1. NbSeS in P3m1: r2SCAN+D3(BJ) density 5.504 g/cm³, mean distance to the nearest neighbour 2.524 Å, lattice constant a 3.419 Å, lattice constant c 24.31 Å
2. Cu5AgNi2 in C2/m, uniaxial [001] strain of +1%: PBEsol+DMFT largest lasting moment of a d shell in the paramagnet 0.223 μB, largest instantaneous moment of a d shell 1.006 μB, mass enhancement of the quasiparticles 1.713